1. PbZr2C MAX phase, (10-11)-oriented surface, Pb termination above Zr and C: DFT (r2SCAN) work function 3.7 eV
2. monoclinic Mg3Se2S [Cc, no. 9], F(S) defect: r2SCAN+rVV10 with HSE06 band edges zero phonon line (hole capture at charge 0) 3.06 eV, relaxation energy (hole capture at charge 0) 0.85 eV, mean phonon energy (hole capture at charge 0) 30 meV, lower bound on the Huang Rhys factor (hole capture at charge 0) 28.2, classical barrier to nonradiative capture (hole capture at charge 0) 1.42 eV, emission peak if radiative (hole capture at charge 0) 2.20 eV
3. trigonal CoZn4O5 [P3m1, no. 156], (11-20)-oriented surface, CoZn4O5 termination above CoZn4O5, pattern: 2 of 2 that end so: r2SCAN+U outer atoms move out from slab middle (O) 0.00 Å, outer atoms move out from slab middle (Zn) -0.24 Å, outer atoms move out from slab middle (Co) -0.18 Å
4. trigonal CoNiAsO6 [P-31c, no. 163], (10-10)-oriented surface, AsO2 (out of CoAsO4) termination above CoO2 (out of CoAsO4) and Ni2O4: DFT (r2SCAN) outer atoms move out from slab middle (O) 0.19 Å, outer atoms move out from slab middle (As) -0.38 Å